Within r²SCAN+rVV10, Ca1 Cd1 F4 [P4/mmm, tetragonal] (remark: without LO-TO splitting) is found to have an ω_max(Γ) of 406 cm^-1.